First-principles data

We ran DFT (r2SCAN) on rhombohedral Co2Cu2Al(10-11) [R-3m] (4.4 Å slab) and found that its total magnetic moment per atom is 0.67 μB/atom.